First-principles data

r2SCAN+rVV10 run on orthorhombic BaSiO₃ (Pbcm, #57) finished: bulk modulus B = 76 GPa
PBE run on orthorhombic La₃Pt₄Zn₄ (Immm, #71) finished: bulk modulus B = 93 GPa
r2SCAN run on rhombohedral RbLi₅As₂ (R3̄m, #166) finished: bulk modulus B = 27 GPa
r2SCAN+rVV10 run on Tl2CdSnTe4 (I-42m) finished: bulk modulus B = 27 GPa
r2SCAN run on tetragonal Ti₂GeH (I4/mcm, #140) finished: bulk modulus B = 149 GPa
PBE run on beta-ZrSi finished: bulk modulus B = 143 GPa
r2SCAN run on tetragonal VTcOsP (I4̄, #82) finished: bulk modulus B = 286 GPa
r2SCAN run on Y3Ni2CuAl3 (P-62m) finished: bulk modulus B = 96 GPa
PBE run on orthorhombic HoPt₂Ge (Pnma, #62) finished: bulk modulus B = 138 GPa
r2SCAN run on hexagonal Sc₂ZnAl₃ (P6₃/mmc, #194) finished: bulk modulus B = 93 GPa
r2SCAN run on orthorhombic LaPtSn (Imm2, #44) finished: bulk modulus B = 88 GPa
r2SCAN+rVV10 run on tetragonal BeMnGeTe₄ (I4̄, #82) finished: bulk modulus B = 37 GPa